According to r2SCAN meta-GGA, tetragonal Zr₂Mn₅Sn₃ [P4mm, #99] has a heat of formation of -0.17 eV per atom. According to r2SCAN meta-GGA, hexagonal Os₁₂Ir₅B₁₇ [P6̄m2, #187] has a modulus of rigidity of 170.4 GPa and a modulus of elasticity of 442 GPa. According to r2SCAN meta-GGA, monoclinic Fe₃B₅ [P2₁/m, #11] has a modulus of rigidity of 176 GPa and a modulus of elasticity of 421 GPa. According to r2SCAN meta-GGA, triclinic CuZn₃Ti₄N₈ [P1, #1] has a bulk modulus B of 167 GPa. According to r²SCAN+U, triclinic Lu₃CuO₆ [P1̄, #2] has a heat of formation of -3.10 eV per atom. At the r2SCAN meta-GGA level, the (21-32) surface of Sc3PtZn2 [P-3m1] shows a specific surface energy of 1.50 J m-2. At the AFQMC on cohesion (against r²SCAN) level, rhombohedral NaScGaZr₂N₅ [R3m, #160] shows an AFQMC correction to the cohesive energy of 0.10 eV per atom. According to r2SCAN meta-GGA, orthorhombic V₃Co₂NiSi₃ [Amm2, #38] has a modulus of rigidity of 126 GPa and a modulus of elasticity of 310 GPa. At the r2SCAN meta-GGA level, rhombohedral LaCu₃O₆ [R3m, #160] shows a net magnetization of 0.00 μB per atom. According to r²SCAN+U, Ni2Ga2O5 [C2/m] (remark: the magnetic order is undecided) has a maximum local magnetic moment of 1.70 μB, a saturation magnetisation μ_0M_s of 0.00 T and an energy change from FM to the most stable non-FM ordering of -43 meV per magnetic atom. According to DFT (HSE06), cubic Co₅O₄(AsO₄) [F4̄3m, #216] (start: HSE06) has an energy gap Eg of the HSE06 starting point for one-shot GW of 1.95 eV. At the r2SCAN meta-GGA level, hexagonal Hf₃Nb₂Ge₃ [P6₃/mcm, #193] shows a V/N of 18.1 Å³ per atom. At the r2SCAN meta-GGA level, a (3 3 1) slab of cubic NaBa₂IrO₆ [Fm3̄m, #225] shows a specific surface energy of 0.79 J m-2. According to r²SCAN+rVV10, monoclinic Li₂CaB₆Te₂ [Cm, #8] has a heat of formation of -0.53 eV per atom. At the r2SCAN meta-GGA level, monoclinic EuTiCr₃As₅ [Cm, #8] shows a heat of formation of -0.61 eV per atom. According to r2SCAN meta-GGA, orthorhombic Co₂CuGe₂ [Pmma, #51] has a heat of formation of -0.06 eV per atom. At the r2SCAN meta-GGA level, monoclinic TiW₃N₄ [C2, #5] shows a V/N of 10.0 Å³ per atom. According to r²SCAN+rVV10, tetragonal Fe₃Ni₃Sb₄ [P4/mmm, #123] (remark: the magnetic order is undecided) has a maximum local magnetic moment of 2.93 μB, a saturation magnetisation μ_0M_s of 0.55 T, an absolute value of the spin polarization at EF of 6 % and an energy change from FM to the most stable non-FM ordering of 2 meV per magnetic atom. According to r²SCAN+DMFT at 600 K with a fixed double counting, trigonal Nb₂W₆Mn [P3̄m1, #164] (double counting: fixed, bands: r2scan, kelvin: 600) has a DMFT magnetic-ion character of the band-edge states (lesser of the two edge values, 0 if there is no gap or a broad band defines it) of 0.00 %. According to r²SCAN+DMFT at 600 K, rutile NiO₂ (double counting: following, bands: r2scan, kelvin: 600) has a DMFT magnetic-ion character of the band-edge states (lesser of the two edge values, 0 if there is no gap or a broad band defines it) of 0.00 %. According to r2SCAN meta-GGA, hexagonal ScPdB [P6̄2m, #189] has a V/N of 13.5 Å³ per atom. According to r²SCAN+rVV10, monoclinic Re₂BrCl₇ [P2₁/c, #14] has a heat of formation of -0.82 eV per atom. According to r²SCAN+rVV10, rhombohedral MgAlSb [R3̄m, #166] has a heat of formation of -0.18 eV per atom. According to r²SCAN+rVV10, monoclinic La₂WO₅(O₂) [P2₁, #4] has a heat of formation of -2.86 eV per atom. At the r2SCAN meta-GGA level, cubic PbPdSe [P2₁3, #198] shows a bulk modulus B of 85 GPa. According to r2SCAN meta-GGA, Pd4S [P-421c] has a net magnetization of 0.00 μB per atom. According to r²SCAN+U, tetragonal LuNiO₂ [I4₁/amd, #141] has a bulk modulus B of 154 GPa. According to r2SCAN meta-GGA, Rh4SbTe3 [P-6m2] has a heat of formation of -0.39 eV per atom. According to r²SCAN+U, tetragonal NiOsO₄ [I4₁md, #109] has an E(lowest non-altermagnetic order) − E(lowest altermagnetic order) of -54.3 meV per magnetic atom. According to r2SCAN meta-GGA, monoclinic ZrMn₃Si₈B₄₈ [Pm, #6] has a V/N of 9.4 Å³ per atom. At the r2SCAN meta-GGA level, orthorhombic CoPd₅Sb₃ [Amm2, #38] shows a heat of formation of -0.29 eV per atom. According to r²SCAN+rVV10, orthorhombic TcCCl₇ [Amm2, #38] has a crystallographic density Dx of 2.32 g/cm³, an energy above the convex hull of competing phases of 288 meV/atom, an E_coh per atom of 3.04 eV per atom and a density of states at the Fermi energy of 0.51 per eV per atom.